DD-PBE0 on HSE06 geometries run on InGaZnO4 (indium gallium zinc oxide) (No. 10), S atom occupying an O lattice site (S_O), S = 1/2 center in charge state +1 on the O site (2 Ga + 2 Zn, d_avg = 2.03 Å), symmetry close to Cs, host with ordered rows of Ga and Zn (remark: this charge is never the stable one) finished: net spin magnetization summed over all Ga sites = -0.01 electrons, net spin magnetization summed over all In sites = 0.00 electrons, net spin magnetization summed over all O sites = 0.39 electrons, net spin magnetization summed over all S sites = 0.57 electrons, net spin magnetization summed over all Zn sites = 0.05 electrons